Simulation summary

Within a mean-field microkinetic model on optB88-vdW//rev-vdW-DF2 (worse than guessing on published processes), the thermal ALD recipe for Ru on Ru(0001) that doses Ru(COD)(CO)3 before H2O (doses: 10 Pa for 2 s then 100 Pa for 10 s, with 5 s purges, cod: 1,5-cyclooctadiene) (remark: this model missed its lab check; the model has no sink for the precursor's carbon, so any that stays limits growth; near this end, deposition starts late, within 200 more cycles; near this end, the cycles swing, perhaps falsely, and their mean is taken) is found to have an ALD window lower temperature limit, 50–400 °C scan of 350 °C.
Within a mean-field microkinetic model on optB88-vdW//rev-vdW-DF2 (worse than guessing on published processes), thermal Rh ALD on Rh(111) using Rh(EtCp)(chd) and H2 (doses: 10 Pa for 2 s then 100 Pa for 10 s, with 5 s purges, chd: 1,3-cyclohexadiene) (remark: this model missed its lab check; the model has no sink for the precursor's carbon, so any that stays limits growth) is found to have an ALD window lower temperature limit, 50–400 °C scan of 300 °C.
thermal atomic layer deposition of iridium on Ir(111) from Ir(MeCp)(chd) with NH3 as the co-reactant (doses: 10 Pa for 2 s then 100 Pa for 10 s, with 5 s purges, chd: 1,3-cyclohexadiene) was studied in a mean-field microkinetic model on r2SCAN+rVV10//rev-vdW-DF2 (worse than guessing on published processes) (remark: this model missed its lab check; the model has no sink for the precursor's carbon, so any that stays limits growth), where its ALD window lower temperature limit, 50–400 °C scan equals 400 °C.
Within a mean-field microkinetic model on optB88-vdW//rev-vdW-DF2 (worse than guessing on published processes), thermal atomic layer deposition of MoSi2 from MoCl4 followed by SiH4 on the Si-terminated (112) surface of tetragonal MoSi2 (doses: 10 Pa for 2 s then 100 Pa for 10 s, with 5 s purges) (remark: this model missed its lab check; some by-products' volatility is assumed; saturation is unsure, as dense layers rebuild the surface; a dose's limit may be the assumed depth at some temperatures) is found to have an ALD window lower temperature limit, 50–400 °C scan of 350 °C and an atomic layer deposition window, upper temperature (scanned 50–400 °C) of 400 °C.